Calculated properties

At the r2SCAN+rVV10 level, the palladium monosilicide (011)/dysprosium oxide (110) interface shows a shortest distance across of 1.70 Å and an interface dipole of 2.82 eV.